compound & space group & case & method & remark & heat of formation [eV per atom] \\
\hline
V6CrMo3Al2 & I4mm & - & r2SCAN-L & doubtful: it includes the strain energy of another functional's geometry & -0.1 \\
Ta$_2$S$_3$ & #11 & - & GAM & doubtful: it includes the strain energy of another functional's geometry & -0.5 \\
Mn$_2$Al$_3$Ga$_3$ & #21 & - & hybrid DFT (HSE06) & doubtful & -0.1 \\
BeZn3Te3S & R3m & - & hybrid DFT (HSE06) & - & -0.6 \\
BaAu$_2$SnSe$_3$S & #1 & - & hybrid DFT (HSE06) & - & -0.8 \\
Ni2AuCuSn4 & P-3m1 & - & r2SCAN+rVV10 & doubtful: it includes the strain energy of another functional's geometry & -0.2 \\
Co$_4$Pd$_3$Pt$_2$Ni$_4$ & #8 & - & PET-OMat-S (machine-learned potential) & - & 0.0 \\
Hf$_2$GaN & #194 & - & PET-MAD-S 1.6 (machine-learned potential) & - & -1.2 \\
TaMoSe$_4$ & #51 & - & DFT (PBEsol) & doubtful: it includes the strain energy of another functional's geometry & -0.8 \\
LaSc$_2$Al$_2$ & #127 & - & r2SCAN+D3(BJ)-ATM+SOC & doubtful: it includes the strain energy of another functional's geometry & -0.4 \\
Ni$_6$Cu$_3$Sn$_2$Sb & #164 & - & optPBE-vdW & doubtful: it includes the strain energy of another functional's geometry & -0.1 \\
AgCdInSe$_3$ & #8 & - & MACE-MPA-0+D3(BJ) (machine-learned potential) & - & -0.4 \\
Y$_2$CoZn & #123 & - & DFT (LDA) & doubtful: it includes the strain energy of another functional's geometry & -0.3 \\
Y5GaAl4 & P4/mmm & - & r2SCAN+SOC & doubtful: it includes the strain energy of another functional's geometry & -0.5 \\
CoPt$_3$ & #139 & - & DFT (PBEsol) & - & 0.0 \\
ScI$_3$ & #148 & 2D sheet, number of layers: 1 & vdW-DF2 & doubtful: it includes the strain energy of another functional's geometry & -1.5 \\
Y$_6$Ni$_2$Li$_3$CuAl$_6$ & #174 & - & PET-OMat-S (machine-learned potential) & - & -0.4 \\
CuHg$_2$AlSe$_4$ & #31 & - & optB88-vdW & doubtful: it includes the strain energy of another functional's geometry & -0.5 \\
InAu2SnBi & C2/m & - & PET-OMAD-S (machine-learned potential) & - & -0.1 \\
211 MAX phase Hf$_2$AlC & - & - & DFT (LDA) & doubtful: it includes the strain energy of another functional's geometry & -0.8 \\
Sc$_3$HfCu$_2$ & #123 & - & DFT (PBEsol) & - & -0.2 \\
SrAu$_2$Zn$_2$ & #139 & - & hybrid DFT (HSE06) & doubtful: it includes the strain energy of another functional's geometry & -0.5 \\
TlAlPo$_2$ & #140 & - & vdW-DF-cx & - & -0.3 \\
Ca$_{10}$N$_4$Se$_3$S & #1 & - & SevenNet-0 (machine-learned potential) & - & -1.3 \\
Ti$_4$Ir$_4$Si$_3$Ge & #6 & - & DFT (PBEsol) & - & -1.0 \\
Tl$_2$AlGaSe$_4$ & #121 & - & BLYP & - & -0.7 \\
ZrAgAl & #63 & - & DFT (r2SCAN) & - & -0.3 \\
Sc$_4$Ir$_2$Rh & #166 & - & OFR2 & doubtful: it includes the strain energy of another functional's geometry & -0.9 \\
Ta4V4FeCo3 & P422 & - & DFT (r2SCAN) & - & 0.0 \\
Ta3NbS8 & R-3m & - & MACE-MPA-0 (machine-learned potential) & doubtful: it includes the strain energy of another functional's geometry & -1.0 \\
ScZr$_3$Ru$_4$ & #166 & - & hybrid DFT (HSE06) & doubtful: it includes the strain energy of another functional's geometry & -0.9 \\
Hf2Zr2S5Te3 & Pm & sheet, 1 layer & rev-vdW-DF2 & doubtful: it includes the strain energy of another functional's geometry & -1.4 \\